Within r2SCAN+rVV10, the etch step (*O)2Si(OH)2 + H2O(g) → (*O)Si(OH)3 + *OH (H2O breaking the Si-O back bond; once the site has reacted with 1 H2O) on (101)-oriented α-cristobalite SiO2 with 4.9 single surface silanol groups per square nanometer (simulation box with 1.63 nm² in-plane area) (remark: not checked against measurements) is found to have an adsorption energy before reaction (negative if bound) of -0.77 eV, a reaction energy (from the separated reactants to the product) of -0.23 eV and a reaction energy (from the separated reactants to the product, at the best site found) of -0.37 eV.

Within transition-state theory on r2SCAN+rVV10, the reaction O-H* + MoOCl4 → O-MoOCl3* + HCl at a full inhibitor layer of aniline (bound by aniline + OH* → C6H6N* + H2O; 4.5 per nm²), less one molecule per cell, on amorphous Al2O3 with 7.2 OH per nm² (1.11 nm² cell, gas at 10 Pa) (remark: not checked against measurements; from a constrained structure, not a true saddle; one patch of a glass that a learned potential made; the slab has a lower form; the true top may be higher; with estimated vibrations) is found to have a log10 of the net rate per site in s⁻¹, ignoring competing reactions (250 °C) of -6.9, a log10 of the net rate per site in s⁻¹, ignoring competing reactions (400 °C) of -5.5 and a log10 of the net rate per site in s⁻¹, ignoring competing reactions (550 °C) of -4.5.

Within r2SCAN ΔSCF on r2SCAN+rVV10 geometries, an Al atom (bonded to 2 C and Cl, and to 3 Ru of the surface) of intact adsorbed AlMe2Cl on clean Ru(0001) (adsorbate coverage of 0.99 per nm²) (remark: its lab check passed, but had no case like this; its calibration, in a metal, may not carry over; at best metastable, as a reacted form is lower) is found to have a core-level Al 2p3/2 binding energy (from the Fermi level, calibrated to one measured line) of 72.90 eV.

Within r²SCAN, an In atom (bonded to 4 O; to 5 O without the defect; 2.70 Å from the defect) at interstitial H (charge -1; as a hydroxyl; nearest metals Zn at 2.6 Å, Ga at 2.7 Å, In at 2.7 Å, Zn at 2.8 Å and Ga at 2.8 Å) in amorphous InGaZnO4 (remark: not checked against measurements; a learned potential made the glass; metals trap two of the electrons, and in HSE06 such forms are almost never as stable as charge +1; without the cell's charged background, about 0.2 eV higher per unit of positive charge; with the core hole its sign may differ) is found to have an initial-state In 1s binding-energy shift (relative to its element's mean in the defect-free film) of 0.64 eV and an initial-state In 1s binding-energy shift (relative to the same atom without the defect) of 0.33 eV.

Within HSE06, one N atom replacing one O atom in amorphous In-Ga oxide (In:Ga atomic ratio 3:1) (O site, first-shell In at 2.15, 2.16, 2.17 and 2.21 Å in the undefected cell) (remark: a learned potential made the glass; not checked against measurements, and a related check on crystals missed; a single hole may be bound too weakly; one site in one model; includes a lasting rearrangement of the glass) is found to have an effective correlation energy U of -0.30 eV.

Within DD-r2SCAN, the Ru interstitial in baddeleyite-type hafnium dioxide (total magnetic moment 1 μB for q = -1 and 0 μB for q = -2) (remark: one charge is never the lowest (negative U); such values missed their lab check) is found to have a vertical emission energy if radiative (electron capture at charge -1) of 0.26 eV and a vertical photoionization energy (electron release from charge -2) of 2.24 eV.

Within PBE0-D3(BJ)//ωB97X-D3(BJ), the gas-phase dissociative ionization e⁻ + CH3CHF → CH3CF⁺ + H + 2 e⁻ (parent molecule: 1-fluoroethyl radical) (remark: not checked against measurements) is found to have a thermochemical threshold energy at 0 K of 12.61 eV.

Within r2SCAN + T-matrix and Boltzmann transport, In substituting for Ge in zinc blende GeSi (ordered approximant, net defect charge -1 e, 1×10²⁶ defects/m³, e-ph scattering omitted) (remark: this method missed its lab check on dopants that give free carriers; the real, disordered material conducts heat much less well) is found to have a lattice thermal conductivity at 300 K (with only the defect's mass change) of 85.9 W/(m K) and a lattice thermal conductivity at 300 K (with only the defect's force-constant change) of 87.7 W/(m K).